Simulation summary

According to r²SCAN+rVV10, wurtzite-type AlN with strontium substituted on 8.33% and silicon on 8.33% of the cation sites (no applied stress, one quasirandom Al40Sr4Si4N48 supercell, single-domain homogeneous reversal by way of the h-BN-type structure) has a mean anion–cation relative displacement of 1.208 angstrom and a path-averaged effective charge of an anion of -2.97 e. According to r²SCAN+rVV10, ferroelectric orthorhombic HfO2 (space group Pca21) with 6.25% of the anion sites occupied by S (polarization flipped uniformly in a stress-free Hf32O60S4 cell, Pbcm route with oxygen moving to the other side of the cation planes) has a mean anion–cation relative displacement of 0.561 angstrom and a path-averaged effective charge of an anion of -2.08 e. At the r²SCAN+rVV10 level, Pca2₁ Hf0.5Zr0.5O2 with 3.12% Sc on cation sites and 1.56% F on anion sites (fully relaxed, one Zr16Hf15ScO63F SQS, uniform shift-across (SA) switching path through Pbcm, O passing through the cation planes) shows a mean anion–cation relative displacement of 0.695 angstrom and a path-averaged effective charge of an anion of -2.00 e. According to r²SCAN+rVV10, wurtzite ZnO containing 8.33 at.% beryllium relative to total cations ((0001) thin film, in-plane biaxial strain -2%, one Zn44Be4O48 quasirandom supercell, homogeneous ferroelectric switching along the path through the planar h-BN-like configuration) has a mean anion–cation relative displacement of 1.362 angstrom and a path-averaged effective charge of an anion of -1.95 e. At the r²SCAN+rVV10 level, wurtzite-type GaN with magnesium substituted on 16.7% and titanium on 16.7% of the cation sites ((0001) thin film, in-plane biaxial strain -2%, one Ga32Mg8Ti8N48 quasirandom supercell, homogeneous ferroelectric switching along the path through the planar h-BN-like configuration) shows a mean anion–cation relative displacement of 1.324 angstrom and a path-averaged effective charge of an anion of -2.92 e. According to r²SCAN+rVV10, polar orthorhombic (Pca21) HfO2 with Be on 3.12% of the cation sites and compensating vacancies on 1.56% of the O sites ((111) film at +2% biaxial strain, one quasi-random Hf31BeO63 cell, uniform polarization reversal with oxygen crossing the cation planes, through Pbcm) has a mean anion–cation relative displacement of 0.796 angstrom and a path-averaged effective charge of an anion of -2.04 e. According to r²SCAN+rVV10, Lu-doped polar orthorhombic Hf0.5Zr0.5O2 (Pca2₁) with Lu on 6.25% of cation sites and charge-compensating vacancies on 1.56% of O sites ((111)-oriented film at 0% epitaxial strain, biaxial, one Hf15Zr15Lu2O63 special quasirandom structure, uniform switching through the Pbcm phase, oxygen ions passing through the cation planes) has a mean anion–cation relative displacement of 0.705 angstrom and a path-averaged effective charge of an anion of -2.02 e.